Simulation summary

According to LDA, Pd₅Hf (Cmmm) (keeping the Pd₅Zn lattice) has a density of states N(E) averaged over approximately E_F ± 0.2 eV of 0.470 states/eV per atom.
At the mTASK level, ordered Ge₀.₄Sn₀.₆ (Imma) shows a density of states N(E) averaged over approximately E_F ± 0.2 eV of 0.033 states/eV per atom.